Calculated properties

gas-phase reaction Zr(SiCl3)(NMe2)3 → Zr(NMe2)3 + SiCl3 / ωB97M-V//PBE0-D3(BJ) (remark: not checked against measurements) / bond dissociation enthalpy at 298 K 330.3 kJ/mol / Gibbs energy of reaction at 298 K and 1 bar 274 kJ/mol / Gibbs energy of reaction at 500 K and 1 bar 233 kJ/mol / Gibbs energy of reaction at 700 K and 1 bar 192 kJ/mol
clean α-Al2O3(0001) slab, C atom (in CH3; bonded to 3 H, and to Al of the surface) of reacted SiMe3(OMe) (split into C3H9OSi (on Al and O) and CH3 (on Al)), coverage 0.73 per nm² / r²SCAN ΔSCF on r²SCAN+rVV10 geometries (remark: its lab check passed, but had no case like this; other products may be lower) / core-level C 1s binding energy (from the vacuum level of the adsorbate-free surface, calibrated to one measured line) 288.08 eV
reaction Ir(MeCp)* + H* → Ir* + MeCpH* on Ir(111), MeCpH: 1-methylcyclopentadiene / harmonic transition-state theory on r²SCAN+rVV10//rev-vdW-DF2 (remark: the same calculation in rev-vdW-DF2 missed its lab check on barriers; the saddle is only one stage's, and another may be higher; a much lower path may exist; DFT didn't follow the whole path) / log10 of the forward rate constant in s⁻¹ (200 °C, per site at unit coverages) -10.0 / log10 of the forward rate constant in s⁻¹ (300 °C, per site at unit coverages) -6.3 / log10 of the forward rate constant in s⁻¹ (400 °C, per site at unit coverages) -3.7 / log10 of the backward rate constant in s⁻¹ (300 °C, per site at unit coverages) 6.3
methylated amorphous SiO2 (a model of SiOCH), with 2.8 Si-CH3 and 1.4 OH per nm², reaction O-H* + hexyne → O-(hexyne·H)* (hexyne = 3-hexyne), 1.45 nm² cell, gas at 10 Pa / transition-state theory on ωB97M-V//r²SCAN+rVV10 (remark: r2SCAN+rVV10 missed its lab check on sticking probabilities; one patch of a glass that a learned potential made; the slab may have a lower form) / log10 of the net rate per site in s⁻¹, ignoring competing reactions (150 °C) -17.1 / log10 of the net rate per site in s⁻¹, ignoring competing reactions (250 °C) -14.1 / log10 of the net rate per site in s⁻¹, ignoring competing reactions (350 °C) -11.9 / log10 of the net rate per site in s⁻¹, ignoring competing reactions (450 °C) -10.4
amorphous InGaZnO4, O atom (bonded to 3 In; 2.80 Å from the defect) at an O vacancy (charge +2; the missing O was bonded to 3 In and 1 Ga; nearest metals Ga at 2.2 Å, In at 2.2 Å, In at 2.3 Å, In at 2.6 Å and Ga at 3.4 Å) / HSE06 on r²SCAN geometries (remark: such values missed their lab check; a learned potential made the glass) / quadrupole coupling C_Q of ¹⁷O 5.09 MHz
D022 titanium trialuminide, r2SCAN structure / PBEsol + Boltzmann transport with a constant mean free path (remark: not checked against measurements) / transverse orbital magnetoresistance Δρ/ρ (averaged over three axes, with field times mean free path at 100 T nm) 0.55 % / transverse orbital magnetoresistance Δρ/ρ (averaged over three axes, with field times mean free path at 1000 T nm) 22 % / longitudinal orbital magnetoresistance Δρ/ρ (averaged over three axes, with field times mean free path at 100 T nm) 0.23 % / longitudinal orbital magnetoresistance Δρ/ρ (averaged over three axes, with field times mean free path at 1000 T nm) 8.6 %
the aqueous cleavage of the Ge-Ge bond of Ge(GeH3)(OH)2-GeH3 (a cluster model of germanium) by water (helped by NH3), 3 further explicit waters, etchant at 1 mol/L, associative path / ωB97M-V/C-PCM//B3LYP-D4 (remark: this method missed its lab check) / Gibbs energy of the reactant complex relative to the separated reactants (25 °C) 23.5 kJ/mol / Gibbs energy of the first intermediate relative to the separated reactants (adduct, 25 °C) 50.2 kJ/mol / Gibbs energy of the second transition state relative to the separated reactants (Ge-Ge breaks, 25 °C) 87.2 kJ/mol / Gibbs energy of the second intermediate relative to the separated reactants (with the bond broken and a new group on the center, 25 °C) 81.9 kJ/mol / Gibbs energy of the third transition state relative to the separated reactants (H transfer, 25 °C) 98.3 kJ/mol / Gibbs energy of the product complex relative to the separated reactants (25 °C) 10.4 kJ/mol
gaseous HfS2, name: hafnium disulfide / ωB97X-D3(BJ) / harmonic wavenumber (mode 1 of 3 in ascending order) 142 cm-1 / harmonic wavenumber (mode 2 of 3 in ascending order) 519 cm-1 / harmonic wavenumber (mode 3 of 3 in ascending order) 535 cm-1
second intermediate in the aqueous cleavage of the Si-N bond of Si(NH2)2(OH)-NHSiH3 (a cluster model of silicon nitride) by HF with acetic acid, 3 further explicit waters, etchant at 1 mol/L, its parts already together, associative path; at this point: adduct / ωB97M-V/SMD//B3LYP-D4 / Si-N Wiberg bond order (bond to the leaving group) 0.80 / intrinsic atomic orbital charge on the central Si 1.84 e / intrinsic atomic orbital charge on the leaving N -1.19 e / Si-F Wiberg bond order (new bond) 0.57
Co(0001) carrying one adatom, reaction Co(PF3)* → Co(PF3)(g) at the added Co atom (originally bonded to 3 Co), 1.31 nm² cell / RPBE//r²SCAN+rVV10 (remark: not checked against measurements; a state may be metastable; another spin state is close in energy) / desorption energy of the etch product 2.93 eV
N2 adsorbed on Si(100)-(2×1), with one H on each dimer atom, coverage 0.85 per nm², intact / r²SCAN+rVV10 / shortest nonbonded distance from adsorbate N to surface H 2.94 Å / largest change in N-N bond length on adsorption 0.001 Å
Al(CH3CH(CH2)CH3)2(Me-amd)* → Al(CH3CH(CH2)CH3)(Me-amd)* + CH3CH(CH2)CH3* on the Al/Sc-terminated Al3Sc(111) surface, Me-amd: N,N'-dimethylacetamidinate / RPBE//rev-vdW-DF2 (remark: this method puts whole depositions too far uphill) / reaction energy (each species adsorbed separately) -0.49 eV
bare Mo(110) as against amorphous TiO2 with 4.1 × 10¹⁴ OH/cm², initial uptake of MoCl5 after the inhibitor butanal (100 Pa; a layer with a one-molecule gap in each cell wherever it stays), precursor at 10 Pa / transition-state theory on rev-vdW-DF2//r²SCAN+rVV10 (no better than guessing on published processes) (remark: this method missed its lab check on sticking probabilities; first steps on ideal surfaces, not a film's selectivity; one patch of a glass that a learned potential made; the limits are for a further step that takes 1 s or no time; this approach missed its lab check on selectivity; uptake on Mo(110) is rough; uptake on TiO2 is rough) / lower limit of log10 of the uptake rate on Mo(110) over that on TiO2 (250 °C) -5.4 / lower limit of log10 of the uptake rate on Mo(110) over that on TiO2 (400 °C) -5.5 / lower limit of log10 of the uptake rate on Mo(110) over that on TiO2 (550 °C) -6.3 / upper limit of log10 of the uptake rate on Mo(110) over that on TiO2 (250 °C) 0.3 / upper limit of log10 of the uptake rate on Mo(110) over that on TiO2 (400 °C) 1.2 / upper limit of log10 of the uptake rate on Mo(110) over that on TiO2 (550 °C) 1.7
amorphous In-Ga-Zn-O (In:Ga:Zn = 5:1:3), In atom (bonded to 5 O; to 6 O without the defect; 2.54 Å from the defect) at an O vacancy holding one H (charge +1; as H on metal; the missing O was bonded to 2 In and 2 Zn; nearest metals Zn at 1.7 Å, In at 2.5 Å, In at 2.7 Å, Zn at 2.8 Å and Ga at 3.1 Å) / r2SCAN (remark: not checked against measurements; a learned potential made the glass; includes a lasting rearrangement of the glass; without the cell's charged background, about 0.2 eV higher per unit of positive charge; with the core hole its sign may differ) / initial-state In 1s binding-energy shift (relative to its element's mean in the defect-free film) -0.11 eV / initial-state In 1s binding-energy shift (relative to the same atom without the defect) 0.09 eV
non-crystalline Si4O5N2, one H2O molecule, at one cell's bottleneck, in a ring of 6 Si, 3 N and 3 O atoms, centred 1.77 Å from the nearest atom of the undisturbed glass, closest contact H to N 1.87 Å / rev-vdW-DF2 on r²SCAN+rVV10 geometries (remark: not checked against measurements; a learned potential made the glass; for the intact gas, which may also react with the glass) / barrier to permeation (highest point of the easiest path through the glass, relative to the free gas) 0.59 eV / barrier to diffusion (highest point of the easiest path through the glass, relative to the lowest site) 1.10 eV
V2N [P-31m], Al migration by the interstitial mechanism / r2SCAN / Bader charge of Al (in the lowest state) 0.53 e / magnetic moment of Al (in the lowest state) 0.0 μB / relaxation volume (in the lowest state) 17.3 Å³ / shortest Al-V distance (in the lowest state) 2.19 Å
Al(C2H5)Br(a) → Al(C2H5)(a) + Br(a) on the Al-terminated (110) face of Al3Ta / optB88-vdW//rev-vdW-DF2 (remark: the same calculation in rev-vdW-DF2 missed its lab check; the saddle has no imaginary mode on a rigid slab) / activation barrier from the adsorbed reactant 0.42 eV
single K atom on unsupported 1H-phase MoS2 monolayer with a pore left by removing one Mo and its full shell of six S / HSE06+rVV10 on r²SCAN+rVV10 geometries (remark: not checked against measurements; the empty opening is metastable) / barrier to pass through the sheet from where it lands 1.34 eV
HfO2:(V,N) in the polar Pca2₁ phase, 6.25% cation-site V and 3.12% anion-site N, stress-free, one quasi-random Hf30V2O62N2 cell, single domain, axis 1 the long one and 3 along the polarization as counted from fluorite / r2SCAN (remark: not checked against measurements) / piezoelectric constant d33 -1.4 pm/V / piezoelectric constant d31 -8.6 pm/V / piezoelectric constant d32 -1.8 pm/V / piezoelectric constant d15 -7.3 pm/V / piezoelectric constant d24 6.7 pm/V / piezoelectric constant d33,f of a clamped film (along c) -3.83 pm/V
gas-phase dissociation SiMe(NEt2) → Si(NEt2) + CH3 / PBE0-D3(BJ)//ωB97X-D3(BJ) (remark: not checked against measurements) / bond dissociation energy at 0 K 2.97 eV
amorphous In-Ga-Zn oxide (In:Ga:Zn = 3:1:1), O atom (of a hydroxyl; neighbours Zn at 1.99 Å (which has 4 O), In at 2.13 Å (5 O), Zn at 2.41 Å (5 O); H at 1.000 Å; 1.0 Å from the defect) at interstitial H (charge +1; as a hydroxyl; nearest metals Zn at 2.4 Å, Zn at 2.4 Å, In at 2.6 Å, Zn at 2.8 Å and Zn at 2.9 Å), 1 eV broadening, energy scale calibrated to ZnO's measured peak / r²SCAN with a full core hole (remark: such values missed their lab check; a learned potential made the glass) / onset of the O K-edge absorption (where the cross-section reaches 0.25 Mb) 532.96 eV / centroid of the O K-edge absorption (over 528 to 548 eV) 539.56 eV / peak energy of the O K-edge absorption (1st of 3 peaks) 535.8 eV / peak energy of the O K-edge absorption (2nd of 3 peaks) 538.7 eV / peak energy of the O K-edge absorption (3rd of 3 peaks) 546.3 eV
the reaction CH2OH* → HCHO* + H* on Mo(111) / rev-vdW-DF2 / O-H distance in the transition state (breaking bond) 1.34 Å / magnitude of the transition state's imaginary frequency (rigid slab) 1334 cm-1 / net Bader charge on the adsorbate in the transition state -0.88 e / zero-point correction to the forward barrier -0.20 eV
cyclo[CCHCH(O)CHCHCH]* → cyclo[CCH(O)CHCCHCH]* + H* on W(110) / r²SCAN+rVV10//rev-vdW-DF2 (remark: the same calculation in rev-vdW-DF2 missed its lab check) / activation barrier from the adsorbed reactant 1.16 eV
non-crystalline In-Ga oxide of metal composition In:Ga = 1:1, O atom (bonded to 2 In and 1 Ga; 3.12 Å from the defect) at interstitial H (charge -1; as H on metal; nearest metals Ga at 1.6 Å, Ga at 2.5 Å, Ga at 2.5 Å, In at 2.9 Å and Ga at 3.2 Å) / LAK on r²SCAN geometries (remark: such values missed their lab check; a learned potential made the glass; usually not the lowest form at this charge) / quadrupole coupling C_Q of ¹⁷O 5.22 MHz